DFT results

When cleavage through a sheet of Se on Ir sites in the (111) plane of Ir (Fm-3m) (3.91 Se per nm² or 1 per 4 primitive cells of the plane, neutral cell, cut between atomic planes 2.22 Å apart) is calculated with r²SCAN (remark: this method missed its lab check), the change in relaxed cleavage energy per selenium atom (energy of segregation from the crystal to the cleaved surface, negative means embrittlement) is -2.92 eV and the relative change in relaxed cleavage energy compared with the pristine crystal is -36.3 %. When cleavage fracture on a (001) plane decorated with Se_Si substitutional defects in tetragonal moly disilicide (I4/mmm, No. 139) (C11b structure, 2.44 Se per nm² or 1 per 4 primitive cells of the plane, charge-neutral cell, cleaved between atomic planes 1.33 Å apart, Si-terminated on both sides) is calculated with r2SCAN+rVV10 on r2SCAN geometries (remark: not checked against measurements), the change in relaxed cleavage energy per selenium atom (energy of segregation from the crystal to the cleaved surface, negative means embrittlement) is -2.91 eV, the relative change in relaxed cleavage energy compared with the pristine crystal is -20.7 % and the relaxed cleavage energy (sum over both faces) is 4.34 J m-2.